Computed values

Ca2PdZn4Si3 (P-4m2), Cd substituting for Ca, 1 in 8
functional: r²SCAN
cell parameter a: 4.050 Å
lattice parameter c: 10.79 Å
average of the 16 shortest interatomic distances from the doping site: 3.269 Å
relative change in volume per atom: -0.136 %

CrPO5 (P4/n)
functional: r2SCAN+rVV10
cell parameter a: 5.863 Å
calculated density: 3.552 g/cm^3
average nearest-neighbor distance: 1.535 Å
average spacing between neighboring layers: 4.433 Å

AgCu2PS4 (Pmn21, No. 31), Cu-site Hf, 25% Hf
functional: GGA-PBEsol
cell parameter a: 7.709 Å
cell length b: 6.676 Å
lattice parameter c: 6.025 Å
average of the 4 shortest interatomic distances from the doping site: 2.430 Å
relative change in volume per atom: 5.377 %

IrPdCuGa (F-43m, No. 216), Ga-site Li, 1 in 8
functional: r²SCAN
cell parameter a: 5.984 Å
average of the 8 shortest interatomic distances from the doping site: 2.604 Å
relative change in volume per atom: -0.527 %

InAl3As2Sb2 (R3m, No. 160)
functional: r²SCAN
cell parameter a: 4.268 Å
lattice parameter c: 41.85 Å

antiperovskite Sr3SnO, Sn-site Se, 1 in 8
functional: r²SCAN
cell parameter a: 5.132 Å
average of the 12 shortest interatomic distances from the doping site: 3.689 Å
relative change in volume per atom: -0.915 %

CaPuO4 (R-3m)
functional: GGA-PBEsol
cell parameter a: 3.836 Å
lattice parameter c: 17.31 Å
calculated density: 7.862 g/cm^3
average nearest-neighbor distance: 2.124 Å
minimum interatomic distance: 1.942 Å

Pb4S2SeTe (Pm), Cl substituting for S (site 1 of 2), 1 in 8
functional: r2SCAN+rVV10
cell parameter a: 4.398 Å
cell length b: 4.363 Å
lattice parameter c: 12.32 Å
average of the 6 shortest interatomic distances from the doping site: 3.191 Å
relative change in volume per atom: 0.502 %

copper germanium sulphide (Imm2, No. 44), Cu-site Na, 10% Na
functional: r²SCAN
cell parameter a: 3.769 Å
cell length b: 11.21 Å
lattice parameter c: 5.348 Å
average of the 4 shortest interatomic distances from the doping site: 2.583 Å
relative change in volume per atom: 2.901 %

SrGa4O7 (C2/c, No. 15), Ga-site Ca (site 2 of 2), 1 in 8
functional: HSE
cell parameter a: 13.72 Å
cell length b: 9.452 Å
lattice parameter c: 5.760 Å
average of the 4 shortest interatomic distances from the doping site: 2.206 Å
relative change in volume per atom: 4.723 %

chalcopyrite CuBSe2 (I-42d)
functional: r²SCAN
cell parameter a: 5.286 Å
lattice parameter c: 9.673 Å

CsKSnF6 (C2, No. 5)
functional: r²SCAN
cell parameter a: 6.396 Å
cell length b: 11.08 Å
lattice parameter c: 5.739 Å
calculated density: 3.305 g/cm^3
average nearest-neighbor distance: 2.171 Å
avg. distance from Sn to its 6 NNs: 1.986 Å

alpha-stannous sulfide (Pnma, No. 62), Sn-site Cd, 1 in 16
functional: HSE
cell parameter a: 11.36 Å
cell length b: 3.959 Å
lattice parameter c: 4.543 Å
average of the 3 shortest interatomic distances from the doping site: 2.492 Å
relative change in volume per atom: 0.759 %

Ti3Mn8Al (P3m1), Hf substituting for Ti (next to 3 Al, 12 Mn and 1 Ti), 1 in 9
functional: r²SCAN
cell parameter a: 4.692 Å
lattice parameter c: 7.753 Å
average of the 16 shortest interatomic distances from the doping site: 2.821 Å
relative change in volume per atom: 0.995 %

Hf3RhCo2 (P4/mmm, No. 123), Co-site Fe, 1 in 8
functional: GGA-PBEsol
cell parameter a: 3.140 Å
lattice parameter c: 9.546 Å
average of the 8 shortest interatomic distances from the doping site: 2.706 Å
relative change in volume per atom: 0.058 %

D019 Mn3Sn, Sn-site Ge, 1 in 6
functional: r²SCAN
cell parameter a: 5.715 Å
lattice parameter c: 4.581 Å
average of the 12 shortest interatomic distances from the doping site: 2.803 Å
relative change in volume per atom: -2.211 %

SrAuAg2 (R3m, No. 160)
functional: r²SCAN
cell parameter a: 4.709 Å
lattice parameter c: 15.38 Å

ordered GeSe0.5Te0.5 (R3m, No. 160)
functional: rev-vdW-DF2
cell parameter a: 3.987 Å
lattice parameter c: 23.40 Å
calculated density: 5.441 g/cm^3
average nearest-neighbor distance: 2.720 Å
average spacing between neighboring layers: 7.799 Å

K5AuCl4 (C2/m, No. 12)
functional: HSE
cell parameter a: 15.15 Å
cell length b: 4.533 Å
lattice parameter c: 11.21 Å
calculated density: 2.651 g/cm^3
average nearest-neighbor distance: 3.165 Å
β (conventional cell): 119.6 °

NaLaS2O8 (P-1, No. 2)
functional: GGA-PBEsol
cell parameter a: 6.420 Å
cell length b: 6.739 Å
lattice parameter c: 7.087 Å

Ta5Nb2N7 (P-6m2, No. 187), Nb-site vanadium, 25% V
functional: r²SCAN
cell parameter a: 2.930 Å
lattice parameter c: 20.06 Å
average of the 6 shortest interatomic distances from the doping site: 2.139 Å
relative change in volume per atom: -1.364 %

Mg2AgAlS4 (I-42m, No. 121), Mg-site Na, 1 in 10
functional: r²SCAN
cell parameter a: 5.745 Å
lattice parameter c: 10.76 Å
average of the 4 shortest interatomic distances from the doping site: 2.653 Å
relative change in volume per atom: 1.071 %

Ag3In (Pmmn, No. 59)
functional: r²SCAN
cell parameter a: 4.812 Å
cell length b: 5.942 Å
lattice parameter c: 5.128 Å
calculated density: 9.931 g/cm^3
average nearest-neighbor distance: 2.941 Å
avg. distance from In to its 12 NNs: 2.962 Å

ordered Mg0.5Cd0.5Se (Cm, No. 8)
functional: r²SCAN
cell parameter a: 14.16 Å
cell length b: 4.276 Å
lattice parameter c: 7.378 Å
calculated density: 4.450 g/cm^3
average nearest-neighbor distance: 2.590 Å
β (conventional cell): 100.1 °